{"formula": "amorphous InGaZnO4 (a-InGaZnO4)", "case": "O atom (bonded to 2 In, 1 Ga and 1 Zn; 3.04 Å from the defect) at an O vacancy holding one H (charge -1; as H on metal; the missing O was bonded to 1 In and 3 Ga; nearest metals Ga at 2.0 Å, Ga at 2.2 Å, Ga at 2.5 Å, In at 2.5 Å and In at 2.9 Å)", "xc": "r2SCAN meta-GGA", "remark": "such values missed their lab check; a learned potential made the glass; metals trap two of the electrons, and in HSE06 such forms are almost never as stable as charge +1", "quadrupole coupling C_Q of ¹⁷O [MHz]": 3.63, "field-gradient asymmetry η": 0.76}